{"formula": "monoclinic HfO2(001) on amorphous SiO2", "case": "Hf atom (bonded to 6 O at 1.91 to 2.20 Å; 6.0 Å from the defect's centre; 1.7 Å into the monoclinic HfO2 from the interface) at interstitial H (charge -1; 4.2 Å into the monoclinic HfO2 from the interface) in a stack", "xc": "PBEsol ΔSCF on HSE06 geometries", "remark": "atoms' shifts narrowly missed their lab check; one small model of the interface; the frozen core made Hf's shifts 21% too large in test molecules", "change in the same atom's Hf 4f binding energy on introducing the defect [eV]": -0.13, "Hf 4f binding-energy shift excluding final-state screening, vs. the same atom with no defect [eV]": -0.12, "core-hole screening contribution to the Hf 4f shift with respect to the same atom in the absence of the defect [eV]": -0.01}
{"formula": "amorphous HfO₂ on an amorphous Al₂O₃ substrate", "case": "Hf atom (bonded to 6 O at 2.02 to 2.41 Å; 2.2 Å from the defect's centre; 3.6 Å into the amorphous HfO2 from the interface) at an O vacancy (charge 0; 5.1 Å into the amorphous HfO2 from the interface) in a stack", "xc": "r²SCAN ΔSCF on HSE06 geometries", "remark": "atoms' shifts narrowly missed their lab check; one small model of the interface; the frozen core made Hf's shifts 21% too large in test molecules", "Hf 4f XPS peak shift toward higher binding energy from the average position inside the amorphous HfO₂ before the defect is introduced [eV]": -0.47}
{"formula": "amorphous HfO₂ film with Ti₃AlC(001) top and bottom electrodes", "case": "Hf atom (bonded to 6 O at 2.03 to 2.29 Å and 1 Al at 3.33 Å; 4.0 Å from the defect's centre; 2.8 Å into the amorphous HfO2 from the electrode's outer plane) at C on O's site (0.4 Å outside the electrode's outer plane) in a stack", "xc": "LAK ΔSCF on r²SCAN geometries", "remark": "atoms' shifts narrowly missed their lab check; one small model of the interface; includes a wider rearrangement of the stack; atoms move off their sites; the stack's own moments are left out; without the defect, a final state screened by an electron from the metal, up to 1 eV under the poorly screened one; a final state screened by an electron from the metal, up to 1 eV under the poorly screened one; the frozen core made Hf's shifts 21% too large in test molecules", "change in the same atom's Hf 4f binding energy on introducing the defect [eV]": -0.56}
{"formula": "amorphous HfO₂ on an amorphous In₃GaZn₂O₈ substrate", "case": "Hf atom (bonded to 5 O at 1.96 to 2.07 Å; 2.3 Å from the defect's centre; 2.1 Å into the amorphous HfO2 from the interface) at an O vacancy with added 2 H (charge +4; at the interface) in a stack", "xc": "r²SCAN ΔSCF on HSE06 geometries", "remark": "atoms' shifts narrowly missed their lab check; one small model of the interface; includes a wider rearrangement of the stack; the passivant doesn't stay bonded at the defect; the frozen core made Hf's shifts 21% too large in test molecules", "change in the same atom's Hf 4f binding energy on introducing the defect [eV]": 0.91}
{"formula": "amorphous HfO₂ on an amorphous InGa₃Zn₂O₈ substrate", "case": "Hf atom (bonded to 1 F at 1.95 Å and 5 O at 1.98 to 2.40 Å; bonded to the added F; 0.6 Å into the amorphous HfO2 from the interface) at an O vacancy with added 2 F (charge 0; 1.4 Å into the amorphous InGa3Zn2O8 from the interface) in a stack", "xc": "HSE06 ΔSCF", "remark": "atoms' shifts narrowly missed their lab check; one small model of the interface; includes a wider rearrangement of the stack; the frozen core made Hf's shifts 21% too large in test molecules", "change in the same atom's Hf 4f binding energy on introducing the defect [eV]": -0.38}
{"formula": "orthorhombic Hf₀.₅Zr₀.₅O₂(100)/amorphous SiO₂ stack", "case": "Hf atom (bonded to 2 F at 1.93 to 2.08 Å and 5 O at 2.06 to 2.40 Å; bonded to the added F; 1.1 Å into the orthorhombic Hf0.5Zr0.5O2 from the interface) at an O vacancy with added 2 F (charge +1; spin moment 1 μB; at the interface) in a stack", "xc": "HSE06 ΔSCF", "remark": "atoms' shifts narrowly missed their lab check; one small model of the interface; the alloy is an ordered stand-in; the mean of any spin-split line; the frozen core made Hf's shifts 21% too large in test molecules", "change in the same atom's Hf 4f binding energy on introducing the defect [eV]": 0.38}
{"formula": "monoclinic hafnium oxide", "case": "complex formed by tin replacing hafnium and a vacant oxygen site, charge -2, on the O site with 3 Hf at 2.04 to 2.14 Å, atom: Hf with 6 O at 2.05 to 2.27 Å, 2.0 Å from the defect", "xc": "HSE06 ΔSCF on r²SCAN geometries", "remark": "such values missed their lab check, which had only other elements; the frozen core may make Hf's shifts 10 to 20% too large", "change in hafnium 4f binding energy from its perfect-crystal value [eV]": -0.86}
{"formula": "HfO₂/SiO₂/(110) Si heterostructure", "case": "Hf atom (bonded to 5 O at 1.97 to 2.16 Å; 2.1 Å from the defect's centre; 3.2 Å into the amorphous HfO2 from the SiO2/HfO2 interface nearest the channel's upper face) at an O vacancy (charge 0; 2.9 Å into the amorphous HfO2 from the SiO2/HfO2 interface nearest the channel's upper face) in a stack", "xc": "r²SCAN ΔSCF on HSE06 geometries", "remark": "atoms' shifts narrowly missed their lab check; one small model of the interface; a final state kept from drawing electrons into an empty level; the frozen core made Hf's shifts 21% too large in test molecules", "Hf 4f XPS peak shift toward higher binding energy from the average position inside the amorphous HfO₂ before the defect is introduced [eV]": -0.57}
{"formula": "HfZrO4", "sg": "Pc", "case": "La on Hf's site next to a vacancy of O, polar orthorhombic phase, Hf and Zr in alternate (001) planes, charge -1, on the O site with 2 Hf at 2.04 to 2.13 Å and 1 Zr at 2.17 Å, atom: Hf with 6 O at 2.03 to 2.24 Å, 2.2 Å from the defect", "xc": "PBEsol ΔSCF on r²SCAN geometries", "remark": "such values missed their lab check, which had only other elements; the frozen core may make Hf's shifts 10 to 20% too large", "change in hafnium 4f binding energy from its perfect-crystal value [eV]": -0.68}